Crystal & Symmetry & Case & Functional & Remark & DOS within ~0.4 eV of E$_{F}$ [states/eV per atom] \\
\hline
ScLiSn & F-43m & neutral Sn vacancy, 24-atom cell & TPSS & - & 0.398 \\
TiMoS$_{3}$Se & #156 & neutral hydrogen interstitial defect ($\mathrm{H_{i}}$), 24-atom simulation cell & DFT-LDA & doubtful: the average over energy may be far from the value at the Fermi level itself, and can even change the other way & 0.249 \\
LiNiAl$_{2}$ & #225 & neutral vacancy on the nickel sublattice (VNi), 32-atom simulation cell & AM05 & - & 0.252 \\
TaSi$_{4}$C$_{5}$ & #156 & neutral vacancy on the silicon sublattice (VSi) (site 1 of 4), 40-atom simulation cell & DFT (PBEsol) & - & 0.247 \\